Calculated properties

Formula; Symmetry; Theory; Result
La6RhPt2; P21/c; r2SCAN meta-GGA; "number of 5d electrons per platinum atom in filled states 8.9; E_F-referenced center of mass of the occupied Pt 5d partial DOS -3.59 eV"
monoclinic Sc4Zr2C3S3; #15; r2SCAN meta-GGA; "number of 3d electrons per scandium atom in filled states 1.8; number of 4d electrons per zirconium atom in filled states 2.8; number of 2p electrons per carbon atom in filled states 3.5; E_F-referenced center of mass of the occupied C 2p partial DOS -2.65 eV; number of 3p electrons per sulfur atom in filled states 4.8; E_F-referenced center of mass of the occupied S 3p partial DOS -4.60 eV"
monoclinic La6PtP2Se3; #12; r²SCAN+rVV10; "number of 5d electrons per lanthanum atom in filled states 2.0; E_F-referenced center of mass of the occupied La 5d partial DOS -2.90 eV; number of 4f electrons per lanthanum atom in filled states 0.2; E_F-referenced center of mass of the occupied La 4f partial DOS -2.58 eV; number of 5d electrons per platinum atom in filled states 8.9; E_F-referenced center of mass of the occupied Pt 5d partial DOS -3.63 eV"
tetragonal Ca2MnO4; #139; r²SCAN+U; "number of 3d electrons per manganese atom in filled states 4.8; occupied Mn 3d band center relative to the valence band maximum -4.08 eV; number of 2p electrons per oxygen atom in filled states 5.2; occupied O 2p band center relative to the valence band maximum -2.17 eV"
trigonal BaLaZn2Ge2; #164; r2SCAN meta-GGA; "number of 5p electrons per barium atom in filled states 6.0; E_F-referenced center of mass of the occupied Ba 5p partial DOS -13.95 eV; number of 5d electrons per lanthanum atom in filled states 2.3; E_F-referenced center of mass of the occupied La 5d partial DOS -2.21 eV; number of 4f electrons per lanthanum atom in filled states 0.2; E_F-referenced center of mass of the occupied La 4f partial DOS -1.68 eV"
monoclinic TlSrO2Br; #11; r²SCAN+rVV10; "number of 2p electrons per oxygen atom in filled states 5.0; occupied O 2p band center relative to the valence band maximum -1.43 eV"
rhombohedral LaYMg6; #166; r2SCAN meta-GGA; "number of 5d electrons per lanthanum atom in filled states 3.6; E_F-referenced center of mass of the occupied La 5d partial DOS -1.49 eV; number of 4f electrons per lanthanum atom in filled states 0.1; E_F-referenced center of mass of the occupied La 4f partial DOS -0.78 eV; number of 4d electrons per yttrium atom in filled states 3.1; E_F-referenced center of mass of the occupied Y 4d partial DOS -1.37 eV"
monoclinic Ba3Zn2Ga; #15; r2SCAN meta-GGA; "number of 4p electrons per gallium atom in filled states 3.6; E_F-referenced center of mass of the occupied Ga 4p partial DOS -1.42 eV"
C16H19N2Sb; P-1; r²SCAN+rVV10; "number of 2p electrons per nitrogen atom in filled states 4.1; occupied N 2p band center relative to the valence band maximum -4.37 eV; number of 1s electrons per hydrogen atom in filled states 0.6; occupied H 1s band center relative to the valence band maximum -5.68 eV; number of 2p electrons per carbon atom in filled states 2.9; occupied C 2p band center relative to the valence band maximum -5.12 eV"
orthorhombic Pd3Cu2As; #65; r2SCAN meta-GGA; "number of 4p electrons per arsenic atom in filled states 3.4; E_F-referenced center of mass of the occupied As 4p partial DOS -4.85 eV"
tetragonal SrMnFeAs2; #119; r2SCAN meta-GGA; "number of 3d electrons per manganese atom in filled states 5.7; E_F-referenced center of mass of the occupied Mn 3d partial DOS -2.87 eV; number of 3d electrons per iron atom in filled states 6.6; E_F-referenced center of mass of the occupied Fe 3d partial DOS -3.04 eV; number of 4s electrons per arsenic atom in filled states 1.7; E_F-referenced center of mass of the occupied As 4s partial DOS -11.29 eV"
orthorhombic Sc3Zn3Ga; #44; r2SCAN meta-GGA; "number of 3d electrons per scandium atom in filled states 2.0; E_F-referenced center of mass of the occupied Sc 3d partial DOS -1.44 eV; number of 3d electrons per zinc atom in filled states 9.9; E_F-referenced center of mass of the occupied Zn 3d partial DOS -7.31 eV; number of 4s electrons per gallium atom in filled states 1.4; E_F-referenced center of mass of the occupied Ga 4s partial DOS -6.67 eV"
monoclinic Rb2PbCe2S6; #12; r²SCAN+rVV10; "number of 4f electrons per cerium atom in filled states 1.0; occupied Ce 4f band center relative to the valence band maximum -0.86 eV; number of 3p electrons per sulfur atom in filled states 4.7; occupied S 3p band center relative to the valence band maximum -1.49 eV"
trigonal BaMgBiH; #156; r²SCAN+rVV10; "number of 1s electrons per hydrogen atom in filled states 1.6; occupied H 1s band center relative to the valence band maximum -3.01 eV"
triclinic C18H18Cu3N18Na2O6; #2; r²SCAN+rVV10; "number of 3d electrons per copper atom in filled states 9.3; occupied Cu 3d band center relative to the valence band maximum -2.56 eV; number of 2p electrons per carbon atom in filled states 2.7; occupied C 2p band center relative to the valence band maximum -5.55 eV; number of 2p electrons per oxygen atom in filled states 4.6; occupied O 2p band center relative to the valence band maximum -5.13 eV"
monoclinic Ni8Al2Sn; #12; r2SCAN meta-GGA; "number of 3d electrons per nickel atom in filled states 8.9; E_F-referenced center of mass of the occupied Ni 3d partial DOS -1.90 eV; number of 3p electrons per aluminum atom in filled states 2.5; E_F-referenced center of mass of the occupied Al 3p partial DOS -4.27 eV; number of 5s electrons per tin atom in filled states 1.4; E_F-referenced center of mass of the occupied Sn 5s partial DOS -8.82 eV"
triclinic C15H17N5O2; #2; r²SCAN+rVV10; "number of 2p electrons per nitrogen atom in filled states 3.3; occupied N 2p band center relative to the valence band maximum -4.43 eV"
tetragonal Ca2Ag4Ga3Al; #115; r2SCAN meta-GGA; "number of 3p electrons per aluminum atom in filled states 2.5; E_F-referenced center of mass of the occupied Al 3p partial DOS -2.93 eV"
tetragonal La2CuZnAs2O2; #115; r2SCAN meta-GGA; "number of 3d electrons per zinc atom in filled states 10; E_F-referenced center of mass of the occupied Zn 3d partial DOS -7.16 eV; number of 4s electrons per arsenic atom in filled states 1.7; E_F-referenced center of mass of the occupied As 4s partial DOS -10.67 eV; number of 4p electrons per arsenic atom in filled states 4.2; E_F-referenced center of mass of the occupied As 4p partial DOS -2.45 eV"
tetragonal Sc2MgNi3; #123; r2SCAN meta-GGA; "number of 3d electrons per scandium atom in filled states 2.0; E_F-referenced center of mass of the occupied Sc 3d partial DOS -2.20 eV; number of 3d electrons per nickel atom in filled states 8.9; E_F-referenced center of mass of the occupied Ni 3d partial DOS -1.95 eV"
Nb5In2; C2/m; r2SCAN meta-GGA; "number of 4d electrons per niobium atom in filled states 4.2; E_F-referenced center of mass of the occupied Nb 4d partial DOS -1.76 eV; number of 5s electrons per indium atom in filled states 1.0; E_F-referenced center of mass of the occupied In 5s partial DOS -6.34 eV; number of 5p electrons per indium atom in filled states 2.3; E_F-referenced center of mass of the occupied In 5p partial DOS -2.59 eV"
rhombohedral Ba2AuAt; #166; r²SCAN+rVV10; "number of 5p electrons per barium atom in filled states 6.0; E_F-referenced center of mass of the occupied Ba 5p partial DOS -14.55 eV; number of 5d electrons per gold atom in filled states 9.8; E_F-referenced center of mass of the occupied Au 5d partial DOS -4.88 eV; number of 6p electrons per astatine atom in filled states 5.7; E_F-referenced center of mass of the occupied At 6p partial DOS -4.42 eV"
monoclinic Sr8Pd2Pt; #12; r2SCAN meta-GGA; "number of 4d electrons per palladium atom in filled states 9.8; E_F-referenced center of mass of the occupied Pd 4d partial DOS -2.76 eV; number of 5d electrons per platinum atom in filled states 9.6; E_F-referenced center of mass of the occupied Pt 5d partial DOS -3.10 eV"
orthorhombic La4Ge3Si; #25; r2SCAN meta-GGA; "number of 4p electrons per germanium atom in filled states 2.7; E_F-referenced center of mass of the occupied Ge 4p partial DOS -2.52 eV; number of 3p electrons per silicon atom in filled states 2.7; E_F-referenced center of mass of the occupied Si 3p partial DOS -2.51 eV"